At the HSEsol level, Nb$_{12}$Cu$_{3}$Pb in Fm$\bar{3}$ (remark: doubtful: it includes the strain energy of another functional's geometry) shows an energy of mixing from Nb3Cu and Nb3Pb in the Pm-3n structure of 38.13 meV/atom.